Calculated properties

Crystal & Space group & System & Theory & Theoretical energy band gap [eV] \\
\hline
PtZnSi2 & P-3m1 & - & PBEsol+SOC & 0.0 \\
MoSTe & P3m1 & biaxially strained by -1% in the (0001) plane & r2SCAN+rVV10 & 0.0 \\
AuBiP$_{2}$O$_{7}$ & C2 & - & r2SCAN & 3.7 \\
ordered CdS$_{0.75}$Te$_{0.25}$ & P3m1 & biaxially strained by -3.6% in the (0001) plane & LDA & 0.0 \\